When the v$_{Al}$[0] defect in Ni$_2$ZnAl$_2$ (P$\bar{3}$m1) (30 atoms per supercell) is calculated with AM05, the mean density of states in a window of roughly ±0.4 eV centred on E$_F$ is 0.469 states/eV per atom.
We ran HISS on the (10$\bar{1}$0) face of Ag$_7$Cu$_2$ (P$\bar{3}$m1) (t$_{film}$ = 9.8 Å) and found that its work function φ is 4.2 eV.
We ran HSE06 on the O$_{C}$ defect in Si$_5$C (Cmc2$_1$) (substituted fraction x = 1/6) (remark: doubtful: the average over energy may be far from the value at the Fermi level itself, and can even change the other way) and found that its mean density of states in a window of roughly ±0.4 eV centred on E$_F$ is 0.033 states/eV per atom.
When the v$_{P}$[0] defect in Ga$_4$PAs$_3$ (P$\bar{4}$m2) (32 atoms per supercell) is calculated with r²SCAN+D4 (remark: doubtful), the net spin magnetization integrated over the cell is 0.333 Bohr magnetons and the maximum spin magnetic moment on a single atom is 0.041 Bohr magnetons.